{"formula": "amorphous InGaZnO4", "case": "Ga atom (bonded to 4 O at 1.85 to 1.89 Å), defect-free, quenched sample 7", "xc": "HSE06 on r2SCAN geometries", "remark": "such values missed their lab check; a learned potential made the glass; the sign means little, as η is near 1", "⁷¹Ga quadrupolar coupling constant C_Q [MHz]": -10.1}